LDA predicts that a neutral Te-site vacancy (site 3 of 3) in Nb₂W₂Se₅Te₃ (space group P3m1, #156) (36-atom supercell, elemental reference states) (remark: doubtful: it includes the strain energy of another functional's geometry) has a ΔE_f of 3.15 eV.

GGA-PBE gives a (001) slab of rocksalt InTe (12.6 Å thick) an average distance from each atom to its closest neighbor of 3.076 Å, a slab thickness between the outermost nuclei of 10.04 Å and a shortest interatomic distance of 3.039 Å.

rev-vdW-DF2 predicts that a (110)-cut slab of Sc-Ag compound ScAg (~10 Å thick) has a workfunction of 3.82 eV.

r2SCAN+D3(BJ) gives Sb at the Cd position in cadmium telluride (CdTe) (site fraction 1/16) (remark: doubtful) a net μ_spin per cell of 0.926 Bohr magnetons.